{"compound": "Cs₂Cu₂IrO₆", "space_group": "R-3m", "method": "DFT (r2SCAN)", "sizes of spin moments (with spin-orbit coupling, Cu) [μB]": 0.28}
{"compound": "CsRb₂UF₆", "space_group": "R3", "method": "r²SCAN+U", "sizes of spin moments (with spin-orbit coupling, U) [μB]": 2.36, "net spin moment (with spin-orbit coupling) [μB per formula unit]": 2.90}
{"compound": "Mn₃Au₁₁", "space_group": "C2/m", "method": "DFT (r2SCAN)", "sizes of spin moments (with spin-orbit coupling, Mn) [μB]": 4.29}
{"compound": "Ba₃PaRu₂O₉", "space_group": "P-3m1", "method": "DFT (r2SCAN)", "sizes of spin moments (with spin-orbit coupling, Ru) [μB]": 0.87, "net spin moment (with spin-orbit coupling) [μB per formula unit]": 2.99}
{"compound": "CeNp₂Zr₃N₆", "space_group": "C2/m", "method": "DFT (r2SCAN)", "sizes of spin moments (with spin-orbit coupling, Np) [μB]": 2.74}
{"compound": "FeAu₂InO₆", "space_group": "C2/c", "method": "r²SCAN+U", "sizes of spin moments (with spin-orbit coupling, Fe) [μB]": 3.98}
{"compound": "CsAgPuS₃", "space_group": "Cmcm", "method": "r²SCAN+rVV10", "sizes of spin moments (with spin-orbit coupling, Pu) [μB]": 3.91, "net spin moment (with spin-orbit coupling) [μB per formula unit]": 3.86}
{"compound": "Rb2AgU3Se8", "space_group": "Cm", "method": "r²SCAN+rVV10", "sizes of spin moments (with spin-orbit coupling, U) [μB]": 1.65, "net spin moment (with spin-orbit coupling) [μB per formula unit]": 4.70}
{"compound": "Ba₂NpN₃", "space_group": "Cmme", "method": "DFT (r2SCAN)", "sizes of spin moments (with spin-orbit coupling, Np) [μB]": 1.26}
{"compound": "KIrIO₆", "space_group": "P312", "method": "DFT (r2SCAN)", "sizes of spin moments (with spin-orbit coupling, Ir) [μB]": 0.41, "net spin moment (with spin-orbit coupling) [μB per formula unit]": 0.93}
{"compound": "Y2ThUAs4", "space_group": "P2/m", "method": "r²SCAN+rVV10", "sizes of spin moments (with spin-orbit coupling, U) [μB]": 2.26}
{"compound": "Sr2CoIr2", "space_group": "Immm", "method": "DFT (r2SCAN)", "sizes of spin moments (with spin-orbit coupling, Co) [μB]": 1.95}
{"compound": "RuV₂Te₆", "space_group": "C2/c", "method": "r²SCAN+rVV10", "sizes of spin moments (with spin-orbit coupling, V) [μB]": 1.83}
{"compound": "Ta₂Fe₃Rh", "space_group": "P6₃/mmc", "method": "DFT (r2SCAN)", "sizes of spin moments (with spin-orbit coupling, Fe) [μB]": 2.59}
{"compound": "OsOF₃", "space_group": "P2₁2₁2₁", "method": "DFT (r2SCAN)", "sizes of spin moments (with spin-orbit coupling, Os) [μB]": 0.73}
{"compound": "K₂PaPo₃", "space_group": "C2/m", "method": "r²SCAN+rVV10", "sizes of spin moments (with spin-orbit coupling, Pa) [μB]": 1.04}
{"compound": "Ti₂CuSn", "space_group": "P4/mmm", "method": "DFT (r2SCAN)", "sizes of spin moments (with spin-orbit coupling, Ti) [μB]": 0.96}
{"compound": "MnSb4Se7", "space_group": "C2/m", "method": "r²SCAN+rVV10", "sizes of spin moments (with spin-orbit coupling, Mn) [μB]": 4.31}
{"compound": "Mn3NiPt12", "space_group": "P4/mmm", "method": "DFT (r2SCAN)", "sizes of spin moments (with spin-orbit coupling, Mn) [μB]": 4.03, "sizes of spin moments (with spin-orbit coupling, Ni) [μB]": 0.85, "sizes of spin moments (with spin-orbit coupling, Pt) [μB]": 0.16, "net spin moment (with spin-orbit coupling) [μB per formula unit]": 14.65}
{"compound": "Sc₆NiBi₂", "space_group": "P-62m", "method": "DFT (r2SCAN)", "sizes of spin moments (with spin-orbit coupling, Ni) [μB]": 0.30, "net spin moment (with spin-orbit coupling) [μB per formula unit]": 4.32}
{"compound": "CrRuIr₆", "space_group": "P4/mmm", "method": "DFT (r2SCAN)", "sizes of spin moments (with spin-orbit coupling, Cr) [μB]": 2.58, "sizes of spin moments (with spin-orbit coupling, Ru) [μB]": 0.26}
{"compound": "MnSn3Br8", "space_group": "R-3m", "method": "r²SCAN+U+rVV10", "sizes of spin moments (with spin-orbit coupling, Mn) [μB]": 4.58}
{"compound": "MnCuAu2", "space_group": "P4/mmm", "method": "DFT (r2SCAN)", "sizes of spin moments (with spin-orbit coupling, Mn) [μB]": 4.18, "net spin moment (with spin-orbit coupling) [μB per formula unit]": 4.35}
{"compound": "RbTlTcCl₆", "space_group": "P-31c", "method": "r²SCAN+rVV10", "sizes of spin moments (with spin-orbit coupling, Tc) [μB]": 2.04}
{"compound": "ZrTa2Fe3", "space_group": "P4/mmm", "method": "DFT (r2SCAN)", "sizes of spin moments (with spin-orbit coupling, Zr) [μB]": 0.29, "net spin moment (with spin-orbit coupling) [μB per formula unit]": 1.28}
{"compound": "Mn₂IrPt₉", "space_group": "P4/mmm", "method": "DFT (r2SCAN)", "sizes of spin moments (with spin-orbit coupling, Mn) [μB]": 4.10, "sizes of spin moments (with spin-orbit coupling, Ir) [μB]": 0.56}
{"compound": "Ce₃NpO₈", "space_group": "R-3m", "method": "DFT (r2SCAN)", "sizes of spin moments (with spin-orbit coupling, Np) [μB]": 2.44, "net spin moment (with spin-orbit coupling) [μB per formula unit]": 2.84}
{"compound": "MnPt₃Al₂", "space_group": "Imma", "method": "DFT (r2SCAN)", "sizes of spin moments (with spin-orbit coupling, Mn) [μB]": 4.04}
{"compound": "RbTl₂MnI₆", "space_group": "P1", "method": "r²SCAN+U+rVV10", "sizes of spin moments (with spin-orbit coupling, Mn) [μB]": 4.53, "net spin moment (with spin-orbit coupling) [μB per formula unit]": 4.11}
{"compound": "La₂CoHfO₆", "space_group": "P2₁/c", "method": "r²SCAN+U", "sizes of spin moments (with spin-orbit coupling, Co) [μB]": 2.63}
{"compound": "KMnPuBr₆", "space_group": "P-31c", "method": "r²SCAN+U", "sizes of spin moments (with spin-orbit coupling, Mn) [μB]": 4.58, "sizes of spin moments (with spin-orbit coupling, Pu) [μB]": 4.65}
{"compound": "Rb₂KWF₆", "space_group": "Fm-3m", "method": "r²SCAN+U", "sizes of spin moments (with spin-orbit coupling, W) [μB]": 1.47, "net spin moment (with spin-orbit coupling) [μB per formula unit]": 2.96}